Simulation summary

hydrogen interstitial (H_i) in a-InGaZnO4 quenched at a rate of 3 K/ps, sample #7 (168 atoms), Fermi level at the CBM, relative to ½H2 by HSE06 (relaxed in HSE06) (remark: a learned potential made the glass; the activation energy is too high, to judge by measurements) → E_f + Em (lowest formation energy, long-range migration barrier), q = +1 0.43 eV